Computed values

TiVO4 (space group I-4m2) by PBEsol → magnetic moment 0.16 μ_B/atom
Ga3AsSb2 (space group P3m1), neutral As-on-Ga antisite defect (next to 3 As and 1 Sb), vs. pure elements, 24 atoms/cell by PET-OMat-S (machine-learned potential) → formation energy 1.35 eV
Mg6HgSn (space group P4/mmm), Sn-site As, substitution level 1/4 by PBE → unit-cell edge length a 4.394 angstrom, cell parameter along the c axis 9.047 angstrom, doped-site bond distance d_avg, averaged over the 12 nearest neighbours 3.131 angstrom, per-atom volume change ΔV/V_0 -1.462 %
Ga3AlN3As (space group P3m1), neutral N-on-As antisite defect, 32 atoms per supercell by PBE → mean outward NN displacement Δr around the defect -0.152 angstrom, max. displacement of host atoms 0.189 angstrom